Simulation summary

Q: What does HSE06 on r2SCAN geometries give for an O atom (bonded to 2 Ga and 1 Zn; 2.82 Å from the defect) at an O vacancy holding one H (charge -1; as H on metal; the missing O was bonded to 1 In, 1 Ga and 1 Zn; nearest metals Ga at 1.8 Å, Zn at 1.9 Å, In at 2.6 Å, Ga at 2.8 Å and Ga at 3.4 Å) in amorphous InGaZnO4 of low density (5.53 g/cm³) (remark: such values missed their lab check; a learned potential made the glass; metals trap two of the electrons, and in HSE06 such forms are almost never as stable as charge +1)?
A: The oxygen-17 quadrupolar coupling C_Q is 5.78 MHz.

Q: What does HSE06 on r2SCAN geometries give for an O atom (bonded to 3 In and 1 Ga; to 2 In and 1 Ga without the defect; 2.75 Å from the defect) at interstitial H (charge -1; as H on metal; nearest metals In at 1.7 Å, Ga at 2.3 Å, In at 3.0 Å, Ga at 3.2 Å and Ga at 3.2 Å) in amorphous In-Ga mixed oxide with a molar In-to-Ga ratio of 3:1 (remark: such values missed their lab check; a learned potential made the glass; the structure isn't a minimum in HSE06; usually not the lowest form at this charge; includes a lasting rearrangement of the glass)?
A: The oxygen-17 quadrupolar coupling C_Q is -3.23 MHz.

Q: What does LAK on r2SCAN geometries give for an O atom (bonded to 3 In and 1 Zn; 3.20 Å from the defect) at an O vacancy holding two H (charge 0; as two H on metals; the missing O was bonded to 3 In and 1 Zn; nearest metals In at 1.9 Å, In at 2.5 Å, In at 2.5 Å, Zn at 2.6 Å and In at 3.6 Å) in amorphous multicomponent oxide with In, Ga and Zn cations in a mole ratio of 5:1:3 (remark: such values missed their lab check; a learned potential made the glass)?
A: The oxygen-17 quadrupolar coupling C_Q is 2.75 MHz.

Task: estimate the r2SCAN with semicore states result for an O atom (bonded to 3 In and 1 Zn at 2.07 to 2.23 Å) in amorphous In-Zn oxide (In:Zn = 1:1) (defect-free, quenched sample 4) (remark: such values missed their lab check; a learned potential made the glass).
Answer: oxygen-17 quadrupolar coupling C_Q 3.26 MHz

Q: What does r2SCAN give for an O atom (bonded to 2 In and 1 Zn at 1.88 to 2.20 Å) in amorphous In-Zn mixed oxide with a molar In-to-Zn ratio of 2:1 (defect-free, quenched sample 1) (remark: such values missed their lab check; a learned potential made the glass)?
A: The oxygen-17 quadrupolar coupling C_Q is 5.00 MHz and the electric field gradient asymmetry parameter is 0.66.

Task: estimate the LAK on r2SCAN geometries result for an O atom (bonded to 3 Ga; 2.13 Å from the defect) at an O vacancy (charge 0; the missing O was bonded to 3 Ga; nearest metals Ga at 1.4 Å, Ga at 1.6 Å, Ga at 2.1 Å, Ga at 2.8 Å and Ga at 3.4 Å) in amorphous multicomponent oxide with In, Ga and Zn cations in a mole ratio of 1:4:1 (remark: such values missed their lab check; a learned potential made the glass).
Answer: oxygen-17 quadrupolar coupling C_Q 5.62 MHz

Task: estimate the HSE06 on r2SCAN geometries result for an O atom (bonded to 2 In, 1 Ga and 1 Zn; 3.89 Å from the defect) at an O vacancy holding one H (charge +1; as H on metal; the missing O was bonded to 3 In and 1 Ga; nearest metals In at 1.9 Å, In at 2.2 Å, In at 2.6 Å, Ga at 2.7 Å and In at 3.8 Å) in amorphous multicomponent oxide with In, Ga and Zn cations in a mole ratio of 3:2:1 (remark: such values missed their lab check; a learned potential made the glass).
Answer: oxygen-17 quadrupolar coupling C_Q -2.87 MHz

Q: What does r2SCAN give for an O atom (bonded to 1 In and 2 Zn; 3.24 Å from the defect) at interstitial H (charge -1; as H on metal; nearest metals Zn at 1.8 Å, In at 1.9 Å, In at 2.8 Å, Zn at 3.1 Å and Ga at 3.3 Å) in amorphous multicomponent oxide with In, Ga and Zn cations in a mole ratio of 3:1:2 (remark: such values missed their lab check; a learned potential made the glass; usually not the lowest form at this charge)?
A: The oxygen-17 quadrupolar coupling C_Q is 4.08 MHz and the electric field gradient asymmetry parameter is 0.86.

Q: What does r2SCAN give for an O atom (bonded to 2 In and 1 Ga; to 2 In, 1 Ga and 1 Zn without the defect; 1.73 Å from the defect) at interstitial H (charge +1; as a hydroxyl; nearest metals Zn at 2.5 Å, Ga at 2.5 Å, In at 2.6 Å, Ga at 2.7 Å and In at 2.8 Å) in amorphous multicomponent oxide with In, Ga and Zn cations in a mole ratio of 2:1:1 (remark: such values missed their lab check; a learned potential made the glass; the sign means little, as η is near 1)?
A: The oxygen-17 quadrupolar coupling C_Q is 2.91 MHz and the electric field gradient asymmetry parameter is 0.91.

Task: estimate the HSE06 on r2SCAN geometries result for an O atom (bonded to 2 In, 1 Ga and 1 Zn; to 2 In and 2 Zn without the defect; 3.55 Å from the defect) at interstitial H (charge -1; as a hydroxyl; nearest metals Zn at 2.4 Å, Zn at 2.5 Å, In at 2.7 Å, Zn at 2.8 Å and Zn at 3.3 Å) in amorphous multicomponent oxide with In, Ga and Zn cations in a mole ratio of 1:1:2 (remark: such values missed their lab check; a learned potential made the glass; metals trap two of the electrons, and in HSE06 such forms are almost never as stable as charge +1; includes a lasting rearrangement of the glass).
Answer: oxygen-17 quadrupolar coupling C_Q -1.14 MHz

Task: estimate the HSE06 on r2SCAN geometries result for an O atom (bonded to 4 Zn; 2.91 Å from the defect) at interstitial H (charge -1; as H on metal; nearest metals Zn at 1.6 Å, In at 2.0 Å, Zn at 3.0 Å, Ga at 3.1 Å and Zn at 3.2 Å) in amorphous multicomponent oxide with In, Ga and Zn cations in a mole ratio of 5:1:6 (remark: such values missed their lab check; a learned potential made the glass; usually not the lowest form at this charge).
Answer: oxygen-17 quadrupolar coupling C_Q -2.14 MHz

Q: What does LAK on r2SCAN geometries give for an O atom (bonded to 1 In, 1 Ga and 2 Zn at 1.86 to 2.49 Å) in amorphous In-Ga-Zn oxide (In:Ga:Zn = 1:2:1) (defect-free, quenched sample 1) (remark: such values missed their lab check; a learned potential made the glass)?
A: The oxygen-17 quadrupolar coupling C_Q is -3.93 MHz.

Task: estimate the HSE06 on r2SCAN geometries result for an O atom (bonded to 2 In and 2 Ga; 3.43 Å from the defect) at an O vacancy holding one H (charge -1; as H on metal; the missing O was bonded to 3 In and 1 Ga; nearest metals In at 2.0 Å, Ga at 2.1 Å, In at 2.2 Å, In at 2.4 Å and Ga at 3.2 Å) in amorphous In-Ga mixed oxide with a molar In-to-Ga ratio of 1:1 (remark: such values missed their lab check; a learned potential made the glass; it may ionize in a larger cell; metals trap two of the electrons, and in HSE06 such forms are almost never as stable as charge +1).
Answer: oxygen-17 quadrupolar coupling C_Q 3.04 MHz

Q: What does r2SCAN give for an O atom (bonded to 1 In and 4 Zn; 2.73 Å from the defect) at interstitial H (charge -1; as H on metal; nearest metals Zn at 1.7 Å, Zn at 1.7 Å, Zn at 2.9 Å, In at 2.9 Å and Zn at 3.1 Å) in amorphous In-Zn oxide (In:Zn = 1:3) (remark: such values missed their lab check; a learned potential made the glass; usually not the lowest form at this charge)?
A: The oxygen-17 quadrupolar coupling C_Q is 1.30 MHz and the electric field gradient asymmetry parameter is 0.76.

Task: estimate the HSE06 on r2SCAN geometries result for an O atom (bonded to 1 In and 3 Zn; 3.51 Å from the defect) at an O vacancy holding one H (charge -1; as H on metal; the missing O was bonded to 4 Zn; nearest metals Zn at 1.8 Å, Zn at 1.9 Å, Zn at 2.4 Å, Zn at 2.6 Å and Zn at 3.2 Å) in amorphous In-Zn mixed oxide with a molar In-to-Zn ratio of 1:5 (remark: such values missed their lab check; a learned potential made the glass; it may ionize in a larger cell; metals trap two of the electrons, and in HSE06 such forms are almost never as stable as charge +1).
Answer: oxygen-17 quadrupolar coupling C_Q 3.15 MHz

Task: estimate the HSE06 on r2SCAN geometries result for an O atom (bonded to 2 In and 1 Zn at 2.05 to 2.12 Å) in amorphous In-Ga-Zn oxide (In:Ga:Zn = 4:1:1) (defect-free, quenched sample 4) (remark: such values missed their lab check; a learned potential made the glass).
Answer: oxygen-17 quadrupolar coupling C_Q 4.77 MHz

Task: estimate the r2SCAN with semicore states result for an O atom (bonded to 1 In and 2 Ga at 1.81 to 2.17 Å) in amorphous In-Ga mixed oxide with a molar In-to-Ga ratio of 1:2 (defect-free, quenched sample 2) (remark: such values missed their lab check; a learned potential made the glass).
Answer: oxygen-17 quadrupolar coupling C_Q 5.74 MHz

Task: estimate the LAK on r2SCAN geometries result for an O atom (bonded to 3 In and 1 Zn at 2.15 to 2.23 Å) in amorphous multicomponent oxide with In, Ga and Zn cations in a mole ratio of 2:2:1 (defect-free, quenched sample 7) (remark: such values missed their lab check; a learned potential made the glass).
Answer: oxygen-17 quadrupolar coupling C_Q 2.04 MHz

Q: What does HSE06 on r2SCAN geometries give for an O atom (bonded to 2 In and 2 Ga at 1.84 to 2.61 Å) in amorphous In-Ga-Zn oxide (In:Ga:Zn = 1:3:2) (defect-free, quenched sample 1) (remark: such values missed their lab check; a learned potential made the glass)?
A: The oxygen-17 quadrupolar coupling C_Q is 5.67 MHz.

Q: What does LAK on r2SCAN geometries give for an O atom (bonded to 3 In and 1 Zn at 2.00 to 2.49 Å) in amorphous multicomponent oxide with In, Ga and Zn cations in a mole ratio of 10:1:1 (defect-free, quenched sample 1) (remark: such values missed their lab check; a learned potential made the glass)?
A: The oxygen-17 quadrupolar coupling C_Q is 1.62 MHz.

Q: What does HSE06 on r2SCAN geometries give for an O atom (bonded to 2 In and 2 Zn; 3.88 Å from the defect) at an O vacancy holding one H (charge +1; as H on metal; the missing O was bonded to 1 In and 2 Zn; nearest metals Zn at 1.9 Å, In at 2.1 Å, Zn at 2.4 Å, Zn at 3.0 Å and Zn at 3.0 Å) in amorphous In-Ga-Zn oxide (In:Ga:Zn = 1:3:6) (remark: such values missed their lab check; a learned potential made the glass; the sign means little, as η is near 1)?
A: The oxygen-17 quadrupolar coupling C_Q is -2.52 MHz.